{"formula": "Y4InSnC2", "sg": "#187", "xc": "PET-OMAD-S (machine-learned potential)", "formation energy [eV/atom]": -0.5}
{"formula": "Hf4Te3SeH4I4", "sg": "#160", "xc": "SCAN+rVV10", "remark": "doubtful: it includes the strain energy of another functional's geometry", "formation energy [eV/atom]": -0.9}
{"formula": "Ba5As2", "sg": "#15", "xc": "vdW-DF3-opt2", "formation energy [eV/atom]": -0.8}
{"formula": "In3Ga2PAs4", "sg": "#8", "xc": "DFT-LDA", "remark": "doubtful: it includes the strain energy of another functional's geometry", "formation energy [eV/atom]": -0.3}
{"formula": "BaGaAlSe4", "sg": "P4/nbm", "xc": "r2SCAN meta-GGA", "formation energy [eV/atom]": -1.4}
{"formula": "BiSb3Se4Te2", "sg": "#8", "xc": "r²SCAN+rVV10", "remark": "doubtful: it includes the strain energy of another functional's geometry", "formation energy [eV/atom]": -0.2}
{"formula": "Cs3KH4S2Se2", "sg": "#1", "xc": "AM05", "remark": "doubtful: it includes the strain energy of another functional's geometry", "formation energy [eV/atom]": -0.9}
{"formula": "CsMgTlTe2", "sg": "#12", "xc": "r2SCAN meta-GGA", "remark": "doubtful: it includes the strain energy of another functional's geometry", "formation energy [eV/atom]": -0.9}
{"formula": "Pt6Ge3Si", "sg": "#38", "xc": "r2SCAN meta-GGA", "formation energy [eV/atom]": -0.5}
{"formula": "LaYTa2O8", "sg": "C2", "xc": "MS2", "remark": "doubtful: it includes the strain energy of another functional's geometry", "formation energy [eV/atom]": -3.4}
{"formula": "Ag2CuAl", "sg": "#99", "xc": "GGA-PBEsol", "formation energy [eV/atom]": -0.1}
{"formula": "Au7Ag3", "sg": "C2/m", "xc": "N12", "formation energy [eV/atom]": 0.0}